crystal, space group, functional, result
orthorhombic PdZn2Al6, Immm, r2SCAN meta-GGA, 4d-projected local density of states at the Fermi level per eV per palladium atom 0.063; 3d-projected local density of states at the Fermi level per eV per zinc atom 0.011; 3p-projected local density of states at the Fermi level per eV per aluminum atom 0.27
orthorhombic Ti2VAu, Ama2, r2SCAN meta-GGA, 3d-projected local density of states at the Fermi level per eV per titanium atom 0.70; 3d-projected local density of states at the Fermi level per eV per vanadium atom 0.66; 5d-projected local density of states at the Fermi level per eV per gold atom 0.084
orthorhombic Pt5AgZn6, Cmmm, r2SCAN meta-GGA, 5d-projected local density of states at the Fermi level per eV per platinum atom 0.16; 4d-projected local density of states at the Fermi level per eV per silver atom 0.047; 3d-projected local density of states at the Fermi level per eV per zinc atom 0.007
cubic AgInBi, F-43m, r2SCAN+rVV10, 4d-projected local density of states at the Fermi level per eV per silver atom 0.078; 5s-projected local density of states at the Fermi level per eV per indium atom 0.23; 5p-projected local density of states at the Fermi level per eV per indium atom 0.36; 6s-projected local density of states at the Fermi level per eV per bismuth atom 0.066; 6p-projected local density of states at the Fermi level per eV per bismuth atom 0.58
orthorhombic ScMgZn2, Cmcm, r2SCAN meta-GGA, 3d-projected local density of states at the Fermi level per eV per scandium atom 1.06; 3d-projected local density of states at the Fermi level per eV per zinc atom 0.010
monoclinic La6SbAs2P3, C2/m, r2SCAN+rVV10, 3p-projected local density of states at the Fermi level per eV per phosphorus atom 0.027
cubic ScIrBi, F-43m, r2SCAN meta-GGA, 3d-projected local density of states at the Fermi level per eV per scandium atom 0.88; 5d-projected local density of states at the Fermi level per eV per iridium atom 0.64; 6s-projected local density of states at the Fermi level per eV per bismuth atom 0.024; 6p-projected local density of states at the Fermi level per eV per bismuth atom 0.64
monoclinic La8CoAl2, C2/m, r2SCAN meta-GGA, 5d-projected local density of states at the Fermi level per eV per lanthanum atom 0.89; 4f-projected local density of states at the Fermi level per eV per lanthanum atom 0.12; 3d-projected local density of states at the Fermi level per eV per cobalt atom 0.53; 3p-projected local density of states at the Fermi level per eV per aluminum atom 0.27
monoclinic La5AsTe5, C2/m, r2SCAN+rVV10, 5d-projected local density of states at the Fermi level per eV per lanthanum atom 0.67; 4f-projected local density of states at the Fermi level per eV per lanthanum atom 0.093; 4s-projected local density of states at the Fermi level per eV per arsenic atom 0.001; 4p-projected local density of states at the Fermi level per eV per arsenic atom 0.054; 5s-projected local density of states at the Fermi level per eV per tellurium atom 0.001; 5p-projected local density of states at the Fermi level per eV per tellurium atom 0.052
LaCuAgIn, F-43m, r2SCAN meta-GGA, 5d-projected local density of states at the Fermi level per eV per lanthanum atom 0.62; 4f-projected local density of states at the Fermi level per eV per lanthanum atom 0.053; 3d-projected local density of states at the Fermi level per eV per copper atom 0.082; 4d-projected local density of states at the Fermi level per eV per silver atom 0.043; 5s-projected local density of states at the Fermi level per eV per indium atom 0.012; 5p-projected local density of states at the Fermi level per eV per indium atom 0.46
cubic Pd6PtAg, Fm-3m, r2SCAN meta-GGA, 4d-projected local density of states at the Fermi level per eV per palladium atom 1.39; 5d-projected local density of states at the Fermi level per eV per platinum atom 1.79; 4d-projected local density of states at the Fermi level per eV per silver atom 0.15
La5Rh15B4, P4/mmm, r2SCAN meta-GGA, 5d-projected local density of states at the Fermi level per eV per lanthanum atom 0.20; 4f-projected local density of states at the Fermi level per eV per lanthanum atom 0.021; 4d-projected local density of states at the Fermi level per eV per rhodium atom 1.02; 2p-projected local density of states at the Fermi level per eV per boron atom 0.13